DFT results

| Formula | Space group | Method | Logarithmic volume derivative of the magnetic moment | Bulk modulus of elasticity [GPa] |
|---|---|---|---|---|
| rhombohedral palladium chromium sulfide (PdCr$_3$S$_6$) | #148 | r2SCAN | 0.54 | 72.2 |
| orthorhombic zinc manganese aluminum sulfide (ZnMnAlS$_4$) | #74 | r2SCAN | 0.40 | 88.4 |